At the r²SCAN+SOC level, Ag4MgCaSe8 (I-4) (remark: doubtful: the average over energy may be far from the value at the Fermi level itself, and can even change the other way) shows a density of states within about 0.4 eV of the Fermi energy of 0.291 states/eV per atom.